compound, symmetry, method, mean interband ε2 from 800 to 2500 nm
CaIn2Ge2, P-3m1, r2SCAN, 6.2